Calculations on Ag2In5Sr (space group Immm, orthorhombic) with r2SCAN yield a total magnetic moment per atom of 0.00 μ_B/atom.
With r2SCAN, we obtain for P4Si3 (space group I-42m, tetragonal) a total magnetic moment per atom of 0.00 μ_B/atom.
Calculations on O4SeSr (space group P21/c, monoclinic) with r2SCAN yield a total magnetic moment per atom of 0.00 μ_B/atom.
Calculations on Lu12O28Ta3W (space group P1, triclinic) with r2SCAN (remark: the magnetic order is undecided) yield a total magnetic moment per atom of 0.02 μ_B/atom.
Calculations on Ca7O32SnSr24 (space group R3m, rhombohedral) with PBE0 yield a total magnetic moment per atom of 0.00 μ_B/atom.
Calculations on CaSbSc (space group I4/mmm, tetragonal) with PBEsol yield a total magnetic moment per atom of 0.20 μ_B/atom.
Calculations on HgZnS2 (space group R3m) with r2SCANh yield a total magnetic moment per atom of 0.00 μ_B/atom.
With HSE06, we obtain for InGeTe (space group R-3m) a total magnetic moment per atom of 0.00 μ_B/atom.